Computed values

## hydroxylated α-Al₂O₃ substrate, (0001) face, bridging OH site density 15.3 nm⁻², reaction O-AlBr2* + H2O → O-AlBr(OH)* + HBr (co-reactant's ligand exchange; following O-H* + AlBr3 → O-AlBr2* + HBr; the grafted Al is bonded to one O and two OH of the surface), 1.37 nm² cell
ωB97M-V//r2SCAN+rVV10 results
remark: r2SCAN+rVV10 missed its lab check on barriers; a lower path may exist; the saddle may be that of another motion
activation barrier relative to the adsorbed state: 0.55 eV
transition-state energy relative to the separated reactants: -0.19 eV
reverse barrier (from the adsorbed state): 0.30 eV

## a-Al₂O₃ on a-InGaZnO₄, O atom (bonded to 1 H at 0.98 Å and 2 In at 2.11 to 2.20 Å; bonded to the added H; 4.1 Å into the amorphous InGaZnO4 from the interface) at C on O's site with added H (charge +7; 2.8 Å into the amorphous InGaZnO4 from the interface) in a stack
PBEsol ΔSCF on HSE06 geometries results
remark: atoms' shifts narrowly missed their lab check; one small model of the interface; includes a wider rearrangement of the stack; an unsure alignment; atoms move off their sites
O 1s core-level shift relative to the same atom in the defect-free structure: 2.34 eV
O 1s initial-state shift referenced to the same atom without the defect: 1.85 eV
contribution of final-state screening to the oxygen 1s XPS shift compared with the same atom without the defect: 0.49 eV

## IrCp(CO)2 adsorbed on Ir(111) precovered with 5.0 O per nm², 1.61 nm² cell
rev-vdW-DF2 results
remark: an adsorbate's ring lies on the surface, and has nearly left its metal
net QTAIM charge on the adsorbate: -0.07 e
ΔΦ_ads: -0.50 eV
maximum harmonic vibrational wavenumber of the adsorbate: 3087 cm^-1

## B₂Hf in P6/mmm, #191, AlB2-type structure, in tension along [0001], other stresses relaxed
RPBE results
true tensile stress at 1% strain: 3.82 GPa
true tensile stress at 2.5% strain: 9.27 GPa
true tensile stress at 5% strain: 17.7 GPa
true tensile stress at 7.5% strain: 24.9 GPa
true tensile stress at 10% strain: 31.2 GPa
true tensile stress at 12.5% strain: 36.5 GPa

## MgSe₂Zn in P4̄m2, #115, Pd_Mg center, an ordered alloy, in the growth that favours it most, with chemical potentials relative to the elements of -0.26 eV for Pd and -2.44 eV for Mg
r2SCAN+rVV10 with HSE06 band edges results
remark: not checked against measurements
ΔEf(q = +2) with the Fermi energy at the VBM: 0.96 eV
ΔEf(q = +1) with the Fermi energy at the VBM: 0.84 eV
ΔEf(q = 0) with the Fermi energy at the VBM: 1.64 eV
ΔEf(q = -1) with the Fermi energy at the VBM: 3.37 eV
ΔEf(q = -2) with the Fermi energy at the VBM: 6.24 eV
midgap formation energy: 1.64 eV

## the aqueous cleavage of the Si-Ge bond of SiH3-GeH3 (a cluster model of SiGe) by NH2O⁻, 3 further explicit waters, etchant at 1 mol/L, associative path
ωB97M-V/C-PCM//B3LYP-D4 results
remark: this method missed its lab check
ΔGRC relative to isolated reactants (T = 25 °C): 38.2 kJ mol⁻¹
ΔG_TS1 relative to the sum of the isolated reactants (Si–O bond making, T = 25 °C): 38.2 kJ mol⁻¹
relative Gibbs energy of intermediate 1 (adduct, 25 °C, separated reactants = 0): -5.8 kJ mol⁻¹
free energy of intermediate 2, with the bond cleaved and a new group on the centre, relative to the isolated reactants at 25 °C: -5.5 kJ mol⁻¹
free energy of the H-transfer transition state TS3 relative to the isolated reactants at 25 °C: 37.6 kJ mol⁻¹
free energy of the product complex with respect to the isolated reactants at 25 °C: -66.8 kJ mol⁻¹

## aqueous cleavage of the Si-O bond of Si-OH at a bridgehead of the cage Si(OSiH2O)3SiH (a cluster model of SiO2) by acid hydrolysis with H3O⁺, 3 further explicit waters, etchant at 1 mol/L, associative path
PBE0-D3(BJ)/SMD//B3LYP-D4 results
remark: this method missed its lab check; probably too high, as the hydronium must stay beside the bond
effective activation Gibbs energy at 25 °C (maximum rise above the lowest preceding minimum, reactants included): 85.1 kJ mol⁻¹
log10 k (Eyring, per bond, k in s⁻¹, 25 °C, 1 M etchant): -2.1

## GaP, O_P–Si_Ga center, charge 0, atom: Si with 1 O at 1.62 Å and 3 P at 2.26 to 2.37 Å, part of the defect
r2SCAN ΔSCF results
remark: such values missed their lab check; one k-point can split like atoms by about 0.3 eV; the frozen core may make Si's shifts 10 to 20% too large
Si 2p core-level shift with respect to Si_Ga in the +1 charge state: -0.12 eV
initial-state component of the Si 2p XPS chemical shift, referenced to silicon substituting for gallium in the +1 charge state: -0.39 eV
final-state screening term in ΔEB(Si 2p) relative to Si_Ga(q = +1): 0.27 eV